With PBEsol, we obtain for the (10-10) surface of wurtzite AlN [P63mc] (10.8 Å film) a valence band maximum below the vacuum level of 5.72 eV. In the lab, AlN (P63mc) shows an ionisation energy of 9.5 eV (air-exposed epitaxial film, unchanged after sputter and anneal, synchrotron ARUPS).
Calculations on GaIn$_{2}$AlO$_{6}$ [R3] with MACE-MPA-0 (machine-learned potential) yield a Debye characteristic temperature from elastic data of 533.4 K.
With SevenNet-0+D3(BJ) (machine-learned potential), we obtain for Rb$_{3}$CsH$_{4}$ [Pm$\bar{3}$m] an average volume per atom of 28.2 Å^3/atom.
Calculations on PbSiGe10 [P1] with PBEsol yield an energy of mixing ΔE$_{mix}$ (reference states: PbGe$_{5}$ and SiGe$_{5}$, both in space group P21) of 14.57 meV per atom.
With PBEsol, we obtain for the (0001) surface plane of quartz (SiO$_{2}$) [P3$_{1}$21] (5.5 Å film) an EA of 4.83 eV. Experiment gives SiO2 (phase not stated) an electron affinity of 0.9 eV.
Calculations on a V$_{\mathrm{Te}}^{0}$ center in ZnTe (32-atom cell, Te-rich) with MACE-MPA-0 (machine-learned potential) yield an energy of formation of 3.06 eV.
With r2SCAN, we obtain for the (11$\bar{2}$0) surface plane of Al$_{2}$PAs [P3m1] (9.9 Å film) (remark: doubtful: it includes the strain energy of another functional's geometry) a surface energy σ of 0.85 J m-2.
Calculations on CuAu-ordered AlGaN2 [P-4m2] with PBEsol yield an energy of mixing ΔE$_{mix}$ (reference states: GaN and AlN, both in space group F$\bar{4}$3m) of 1.231 meV per atom.
Calculations on S substituting for As (site 2 of 5) in In5GaPAs5 [P3m1] (1 in 15) with AM05 yield a computed gap between the highest occupied and lowest unoccupied levels of 0.000 eV.
Calculations on a neutral Nb vacancy in TiNbSi4 [Amm2] (30-atom cell, from the pure elements) with PBE yield an energy of formation of 1.71 eV.
Calculations on WTaN$_{2}$ [Imm2] with PBE yield a cell length a of 2.918 Å, a b of 11.55 Å, a lattice parameter c of 5.037 Å, a theoretical density of 15.37 g/cm3, a mean nearest-neighbor separation of 2.214 Å and a smallest interatomic separation of 2.214 Å.
Calculations on TiZrHfPb$_{3}$O$_{9}$ [Cm] with r2SCAN (remark: doubtful: it includes the strain energy of another functional's geometry) yield an energy of mixing ΔE$_{mix}$ (reference states: Pb$_{3}$Zr$_{2}$TiO$_{9}$ and Pb$_{3}$Hf$_{2}$TiO$_{9}$, both in space group Cm) of 0.346 meV per atom.
Calculations on MoN [P6$_{3}$/mmc] with r2SCAN yield a formation enthalpy of -0.50 eV/atom. When MoN (phase not stated) is measured, the formation enthalpy is -70 kJ/mol.
Calculations on a Bi$_{\mathrm{Te}}^{0}$ center in BiNaSeTe [R3m] (28-atom cell, from the pure elements) with PBE yield an energy of formation of 1.70 eV.
Calculations on a (0001) film of Si3N4 (about 7 Å thick, with P for the outermost N) with revPBE+D3(BJ) yield an EA of 4.23 eV.
With PBE, we obtain for O2-lithium cobalt dioxide a computed minimum direct band gap of 1.163 eV.
With r2SCAN, we obtain for a V$_{\mathrm{N}}^{0}$ center in Ti$_{2}$CN [R$\bar{3}$m] (28-atom cell, from the pure elements) an energy of formation of 2.80 eV.
Calculations on a 2D sheet of SnSSe [Cm] (2 layers) with r2SCAN+D3(BJ) yield an orientationally averaged effective hole mass (harmonic average) of 0.372 mₑ.
Calculations on a Cd$_{\mathrm{Al}}$ center in CsCl-type AlRu (1 in 16) with r2SCAN yield a cell length a of 2.998 Å, a mean dopant-site bond length (CN = 8) of 2.651 Å and a per-atom volume change ΔV/V$_{0}$ of 1.560 %.
With LDA, we obtain for a 2D sheet of beta-ZrNCl (1 layer) a valence band maximum below the vacuum level of 6.92 eV.
Calculations on a V$_{\mathrm{W}}^{0}$ center in TiWN$_{2}$ [P$\bar{3}$m1] (36-atom cell, from the pure elements) with PBEsol yield an energy of formation of 1.97 eV.
Calculations on the (11-20) surface of LuF3 [P-3m1] (3.9 Å film) with WC yield a valence band maximum below the vacuum level of 9.03 eV.
Calculations on a Si$_{\mathrm{Ni}}^{0}$ center (site 3 of 3) in Ni$_{3}$PtSi$_{4}$ [Pm] (32-atom cell) with r2SCAN yield a DOS near E$_{F}$ (about ±0.4 eV) of 0.297 states/eV per atom.
Calculations on the (010) surface plane of orthorhombic BaI$_{2}$ (5.4 Å film) with HSE06@PBE yield a computed band gap of 5.19 eV.